DFT results

Formula	Case	Functional	Remark	E_B(Ta 4f7/2) (E_F = 0, calibrated to one experimental line) [eV]
TaN(100) (cubic, clean, distorted)	surface Ta atom (bonded to 5 N, and to I of the adsorbate; 0.6 Å below the adsorbate-free surface's top heavy atom; one of 2 alike) beside reacted SiH2I2 (split into H2ISi (on Ta) and I (on Ta)), surface concentration Γ = 0.65 nm⁻²	RPBE ΔSCF on r2SCAN+rVV10 geometries	its lab check passed, but had no case like this; the thin slab distorts; the surface is metastable, as it has a lower form; the slab is probably too thin, so it may be 0.4 eV off; its calibration, in a metal, may not carry over; other products may be lower	23.74